First-principles data

According to r2SCAN meta-GGA, Ti2Fe3Sb2 in R3m has a bulk modulus of 86 GPa.